Calculated properties

[DFT (PBE)] tetragonal ordered Zn0.5Cd0.5O [P-4m2, No. 115]: crystal density = 5.981 g/cm3, average nearest-neighbor distance = 2.069 Å, average bond length from Zn to its 4 closest atoms = 2.019 Å, average bond length from Cd to its 4 closest atoms = 2.221 Å
[DFT (PBEsol)] InAlN2 [P3m1]: lattice constant a = 3.307 Å, unit-cell edge length c = 5.449 Å, crystal density = 5.464 g/cm3, average nearest-neighbor distance = 1.953 Å, average bond length from In to its 4 closest atoms = 2.115 Å